DFT results

LiPdGa (space group Pnma) by r²SCAN, for the best-conducting or the mean polarisation → lowest plasmon energy (best-conducting or mean polarization) 11.57 eV
CaTaN₂ (space group P6₃/mmc) by r²SCAN+rVV10 → ratio of the second-largest to the largest principal plasma energy 1
Cs₂WO₄ (space group Pnma) by r2SCAN → bulk modulus (K) 21 GPa, elastic shear modulus 6 GPa, elastic modulus 16 GPa
Li₂ZnMo₂N₄ (space group P3m1) by r2SCAN → ΔH_f -0.61 eV/atom
Fe₄ZnB₄ (space group Immm), double counting: fixed, kelvin: 600 by PBEsol+DMFT at 600 K with a fixed double counting, paramagnetic → DMFT-calculated electronic gap of the paramagnet 0.0 eV, DMFT mass enhancement 2.7, electronic specific heat coefficient γ per formula unit from dynamical mean-field theory 101.4 mJ/(mol K²), largest long-lived local moment of the paramagnet along a single axis from dynamical mean-field theory 1.1 μB, largest DMFT instantaneous local moment m_inst along the spin quantisation axis 1.96 μB
RhBe₂ (space group Fd3̄m) by PBEsol → net spin moment 0.00 μB per atom
Na₄TiO₄ (space group Cmcm) by r²SCAN+rVV10 → theoretical density 2.73 g/cm^3, energy above the convex hull of competing phases 50 meV per atom, energy of cohesion 4.60 eV/atom
Ti2SiAsTe2 (space group P-4m2) by rev-vdW-DF2 → volume 20.8 A^3/atom